Simulation summary

1. Ag3NaSe4Zr (No. 215): HSE06 shear modulus (VRH average) 11.06 GPa, isotropic Young's modulus in the Voigt–Reuss–Hill (VRH) scheme 29.42 GPa, c11 51.05 GPa, c12 17.78 GPa, c44 8.37 GPa, Hill-averaged Poisson ratio 0.330
2. Cu2Se3Zr (No. 11): PET-OMat-S+D3(BJ) (machine-learned potential) shear modulus (VRH average) 22.78 GPa, isotropic Young's modulus in the Voigt–Reuss–Hill (VRH) scheme 57.85 GPa, maximum phonon frequency at Γ (simulation cell) 282.1 cm^-1, Hill-averaged Poisson ratio 0.270
3. BaGa4Ir2Pd (No. 166): SevenNet-l3i5 (machine-learned potential) shear modulus (VRH average) 27.32 GPa, isotropic Young's modulus in the Voigt–Reuss–Hill (VRH) scheme 73.94 GPa, c11 147.7 GPa, c12 83.34 GPa, c13 52.52 GPa, c33 106.6 GPa
4. MnSn2Y6 (No. 189): MACE-MPA-0 (machine-learned potential) shear modulus (VRH average) 22.60 GPa, isotropic Young's modulus in the Voigt–Reuss–Hill (VRH) scheme 57.70 GPa, c11 73.11 GPa, c12 23.76 GPa, c13 36.45 GPa, c33 49.77 GPa
5. Co4Cu3 (No. 166): MEAM (force field) shear modulus (VRH average) 65.78 GPa, isotropic Young's modulus in the Voigt–Reuss–Hill (VRH) scheme 176.3 GPa, c11 294.5 GPa, c12 140.2 GPa, c13 127.4 GPa, c33 276.4 GPa
6. Hf2Mn3Ge (P63/mmc): r2SCAN (remark: doubtful: the cell is unstable against strain in DFT) shear modulus (VRH average) 85.64 GPa, isotropic Young's modulus in the Voigt–Reuss–Hill (VRH) scheme 158.8 GPa, c11 169.1 GPa, c12 -0.51 GPa, c13 -14.73 GPa, c33 141.2 GPa
7. Mo2TaW6 (No. 44): EAM (force field) shear modulus (VRH average) 135.9 GPa, isotropic Young's modulus in the Voigt–Reuss–Hill (VRH) scheme 350.9 GPa, maximum phonon frequency at Γ (simulation cell) 236.9 cm^-1, mixing energy relative to TaW8 and TaMo8 in the I4/mmm structure 0.208 meV/atom, Hill-averaged Poisson ratio 0.291, isotropic aggregate VP 5.210 km/s
8. NbVW2 (F-43m): MACE-MPA-0 (machine-learned potential) shear modulus (VRH average) 91.88 GPa, isotropic Young's modulus in the Voigt–Reuss–Hill (VRH) scheme 249.1 GPa, c11 481.6 GPa, c12 189.3 GPa, c44 66.74 GPa, Hill-averaged Poisson ratio 0.355
9. CCsO3 (No. 167): PBEsol shear modulus (VRH average) 3.48 GPa, isotropic Young's modulus in the Voigt–Reuss–Hill (VRH) scheme 9.61 GPa, c11 22.03 GPa, c12 10.63 GPa, c13 11.37 GPa, c33 12.99 GPa
10. Pb3SeSn2Te4 (No. 139): PET-OMAD-S (machine-learned potential) shear modulus (VRH average) 20.69 GPa, isotropic Young's modulus in the Voigt–Reuss–Hill (VRH) scheme 53.18 GPa, c11 68.00 GPa, c12 48.19 GPa, c13 5.20 GPa, c33 119.1 GPa
11. FeNi2Pd8 (No. 12): PET-OMat-S (machine-learned potential) shear modulus (VRH average) 56.42 GPa, isotropic Young's modulus in the Voigt–Reuss–Hill (VRH) scheme 148.9 GPa, maximum phonon frequency at Γ (simulation cell) 211.1 cm^-1, Hill-averaged Poisson ratio 0.320, isotropic aggregate VP 4.436 km/s, transverse elastic wave velocity in the polycrystal 2.284 km/s
12. Au5Ca6Pd (No. 65): SevenNet-0 (machine-learned potential) shear modulus (VRH average) 16.94 GPa, isotropic Young's modulus in the Voigt–Reuss–Hill (VRH) scheme 45.62 GPa, Hill-averaged Poisson ratio 0.346, isotropic aggregate VP 3.071 km/s, transverse elastic wave velocity in the polycrystal 1.490 km/s, Debye characteristic temperature from elastic data 172.5 K
13. CoPt3 (P4/mmm): PET-OMat-S (machine-learned potential) shear modulus (VRH average) 79.13 GPa, isotropic Young's modulus in the Voigt–Reuss–Hill (VRH) scheme 210.1 GPa, c11 374.5 GPa, c12 102.1 GPa, c13 153.8 GPa, c33 263.9 GPa
14. AlGa3S4F4 (P3m1): PET-MAD-S 1.6+D3(BJ) (machine-learned potential) shear modulus (VRH average) 21.58 GPa, isotropic Young's modulus in the Voigt–Reuss–Hill (VRH) scheme 54.43 GPa, c11 100.7 GPa, c12 36.14 GPa, c13 17.87 GPa, c33 39.90 GPa
15. Ga2SrTe4 (No. 66): r2SCAN shear modulus (VRH average) 16.33 GPa, isotropic Young's modulus in the Voigt–Reuss–Hill (VRH) scheme 40.52 GPa, Hill-averaged Poisson ratio 0.240, isotropic aggregate VP 3.040 km/s, transverse elastic wave velocity in the polycrystal 1.777 km/s, Debye characteristic temperature from elastic data 181.4 K
16. MgTe5Y4 (No. 87): PET-OMat-S (machine-learned potential) shear modulus (VRH average) 20.21 GPa, isotropic Young's modulus in the Voigt–Reuss–Hill (VRH) scheme 53.93 GPa, c11 97.69 GPa, c12 32.96 GPa, c13 24.81 GPa, c33 128.6 GPa
17. Ti8AlSb2 (C2/m): PET-MAD-S 1.6 (machine-learned potential) shear modulus (VRH average) 39.48 GPa, isotropic Young's modulus in the Voigt–Reuss–Hill (VRH) scheme 103.9 GPa, Hill-averaged Poisson ratio 0.315, isotropic aggregate VP 5.165 km/s, transverse elastic wave velocity in the polycrystal 2.682 km/s, Debye characteristic temperature from elastic data 341.1 K
18. LaY3Ni4O10 (Pm): PBEsol shear modulus (VRH average) 65.91 GPa, isotropic Young's modulus in the Voigt–Reuss–Hill (VRH) scheme 174.3 GPa, maximum phonon frequency at Γ (simulation cell) 622.8 cm^-1, mixing energy relative to La2Ni2O5 and Y2Ni2O5 in the P42/m structure 8.256 meV/atom, Hill-averaged Poisson ratio 0.322, isotropic aggregate VP 6.279 km/s
19. AtCd4Cl7 (No. 1): r2SCAN shear modulus (VRH average) 2.54 GPa, isotropic Young's modulus in the Voigt–Reuss–Hill (VRH) scheme 6.62 GPa, maximum phonon frequency at Γ (simulation cell) 273.5 cm^-1, Hill-averaged Poisson ratio 0.301, isotropic aggregate VP 1.547 km/s, transverse elastic wave velocity in the polycrystal 0.825 km/s
20. Au2PbSn3Sr3 (No. 8): MACE-MPA-0 (machine-learned potential) (remark: doubtful: this method may have relaxed the cell to another structure than the given one) shear modulus (VRH average) 13.73 GPa, isotropic Young's modulus in the Voigt–Reuss–Hill (VRH) scheme 36.42 GPa, maximum phonon frequency at Γ (simulation cell) 134.9 cm^-1, mixing energy relative to Sr3Au2Sn4 and Sr3Au2Pb4 in the C2/m structure -0.417 meV/atom
21. CdS2Se2Zn3 (No. 38): PBEsol shear modulus (VRH average) 25.94 GPa, isotropic Young's modulus in the Voigt–Reuss–Hill (VRH) scheme 68.93 GPa, Hill-averaged Poisson ratio 0.328
22. Hf4NbMoC5N (P1): PET-MAD-S 1.6 (machine-learned potential) shear modulus (VRH average) 136.1 GPa, isotropic Young's modulus in the Voigt–Reuss–Hill (VRH) scheme 343.6 GPa, maximum phonon frequency at Γ (simulation cell) 693.8 cm^-1, mixing energy relative to Hf4NbMoN6 and Hf4NbMoC6 in the Amm2 structure -6.929 meV/atom, Hill-averaged Poisson ratio 0.262, isotropic aggregate VP 6.049 km/s
23. Bi2CaLi2Na2 (No. 166): PBEsol shear modulus (VRH average) 18.90 GPa, isotropic Young's modulus in the Voigt–Reuss–Hill (VRH) scheme 45.64 GPa, c11 57.44 GPa, c12 11.62 GPa
24. AlNb2O8Y (No. 5): r2SCAN shear modulus (VRH average) 75.45 GPa, isotropic Young's modulus in the Voigt–Reuss–Hill (VRH) scheme 201.1 GPa, Hill-averaged Poisson ratio 0.332, isotropic aggregate VP 7.403 km/s, transverse elastic wave velocity in the polycrystal 3.710 km/s, Debye characteristic temperature from elastic data 559.7 K
25. Ga2O4Pb (No. 227): MACE-MPA-0+D3(BJ) (machine-learned potential) shear modulus (VRH average) 8.40 GPa, isotropic Young's modulus in the Voigt–Reuss–Hill (VRH) scheme 24.61 GPa, c11 134.7 GPa, c12 107.9 GPa, c44 6.09 GPa, maximum phonon frequency at Γ (simulation cell) 630.0 cm^-1
26. Co2Ni (No. 139): PET-OMat-S (machine-learned potential) shear modulus (VRH average) 95.39 GPa, isotropic Young's modulus in the Voigt–Reuss–Hill (VRH) scheme 241.9 GPa, c11 336.8 GPa, c12 53.62 GPa, c13 134.9 GPa, c33 245.1 GPa
27. H4Hg2N2BrCl (Pmm2): MACE-MPA-0+D3(BJ) (machine-learned potential) shear modulus (VRH average) 7.83 GPa, isotropic Young's modulus in the Voigt–Reuss–Hill (VRH) scheme 21.65 GPa, maximum phonon frequency at Γ (simulation cell) 3262 cm^-1, mixing energy relative to H2HgNCl and H2HgNBr in the Pmma structure 3.439 meV/atom, Hill-averaged Poisson ratio 0.383, isotropic aggregate VP 2.722 km/s
28. HfIrRhSn (No. 119): PBEsol shear modulus (VRH average) 77.86 GPa, isotropic Young's modulus in the Voigt–Reuss–Hill (VRH) scheme 208.2 GPa, c11 272.6 GPa, c12 177.1 GPa, c13 174.2 GPa, c33 331.2 GPa
29. Co3MnNiPt4 (No. 44): SevenNet-0 (machine-learned potential) shear modulus (VRH average) 53.23 GPa, isotropic Young's modulus in the Voigt–Reuss–Hill (VRH) scheme 146.4 GPa, maximum phonon frequency at Γ (simulation cell) 228.4 cm^-1, mixing energy relative to MnPt4Ni4 and MnPt4Co4 in the I4/mmm structure 1.819 meV/atom, Hill-averaged Poisson ratio 0.375, isotropic aggregate VP 4.255 km/s
30. FeGeScSiZr (No. 8): MACE-MPA-0 (machine-learned potential) shear modulus (VRH average) 70.28 GPa, isotropic Young's modulus in the Voigt–Reuss–Hill (VRH) scheme 177.3 GPa, maximum phonon frequency at Γ (simulation cell) 408.5 cm^-1, mixing energy relative to ScZrFeGe2 and ScZrFeSi2 in the C2/m structure 6.591 meV/atom, Hill-averaged Poisson ratio 0.262, isotropic aggregate VP 6.080 km/s
31. Au11BaZn (No. 12): PET-OMat-S (machine-learned potential) shear modulus (VRH average) 10.82 GPa, isotropic Young's modulus in the Voigt–Reuss–Hill (VRH) scheme 31.28 GPa, Hill-averaged Poisson ratio 0.446
32. AuHLaP (No. 156): r2SCAN shear modulus (VRH average) 49.96 GPa, isotropic Young's modulus in the Voigt–Reuss–Hill (VRH) scheme 125.8 GPa, c11 190.5 GPa, c12 66.73 GPa, c13 48.65 GPa, c33 109.5 GPa